First-principles data

Co3Ni3Cu (space group P63/m), (10-10) surface, 11.3 Å film; r2SCAN+rVV10; density of states within about 0.2 eV of the Fermi level: 0.847 states/eV per atom; spin polarisation near the Fermi level: -70.62 %; largest spin moment on one atom: 2.153 μB
CaNi2O5 (calcium nickel oxide) (space group Pmmn), (100) face, 7.2 Å thick; DFT-HSE06; electron affinity: 4.26 eV
InGa4AlSb6 (space group Cm), neutral Sb vacancy (site 4 of 4), 36-atom cell; DFT-r2SCAN; mean outward shift of the defect site's first shell of neighbours: -0.349 Å; largest shift of a host atom: 1.179 Å
BaAgCuSe2 (space group Cmme); BEEF-vdW; volume: 25.6 Å³/atom
EuCu3Mn4O12 (europium copper manganese oxide) (space group Im-3), Fe_{Mn}, substituted fraction x = 1/8; DFT-PBEsol (remark: not the ground state); lattice constant a: 7.173 Å; mean distance from the doped site to its 6 nearest neighbours: 1.896 Å; change in volume per atom: -0.567 %
Hf5C4N(110) slab (space group C2/m), 12.3 Å thick; GAM; density of states within about 0.2 eV of the Fermi level: 0.261 states/eV per atom
A15 Mo3Sn; TM; density of states within about 0.4 eV of the Fermi level: 0.582 states/eV per atom
Al3InPAsSb2 (space group Amm2); OFR2; formation energy: -0.30 eV/atom
PdNiGe (space group P4/nmm), Bi substituting for Pd, 1 in 8; LAK; density of states within about 0.4 eV of the Fermi level: 0.390 states/eV per atom
intermetallic Ir3Ni(11-20) slab (space group P-6m2), 4.0 Å thick; DFT-HSE06; density of states within about 0.2 eV of the Fermi level: 0.905 states/eV per atom
Ti3V2C5 (titanium vanadium carbide) (space group C2/m), neutral Va_{V}, 30-atom supercell; rev-vdW-DF2; density of states within about 0.4 eV of the Fermi level: 0.329 states/eV per atom
ZnPo (space group F-43m), neutral Zn_{i}, 32-atom supercell; DFT-PBEsol; calculated gap between filled and empty levels: 0.000 eV